MS-B86bl gives Sc₆HfGeN (F-43m, #216) an atomic volume of 20.5 Å³ per atom.
G0W0+BSE predicts that HfSeHBr (R3m, #160) has an E_B of the lowest-lying direct exciton of 0.292 eV, a photon energy of the first optically allowed exciton resonance of 3.246 eV and a n_BSE(589 nm) of 2.829.